First-principles data

C<sub>6</sub>H<sub>20</sub>Br<sub>2</sub>N<sub>2</sub>O<sub>2</sub> in P-1, triclinic was studied in r2SCAN+rVV10, where its EFG V<sub>zz</sub> (O) equals -13.5 ×10²¹ V/m², its O-site field-gradient asymmetry parameter equals 0.76, its absolute value of the nuclear quadrupole coupling constant of oxygen equals 8.38 MHz, its maximum oxygen nuclear quadrupole resonance (NQR) frequency equals 2.31 MHz, its EFG V<sub>zz</sub> (N) equals -3.15 ×10²¹ V/m² and its N-site field-gradient asymmetry parameter equals 0.10.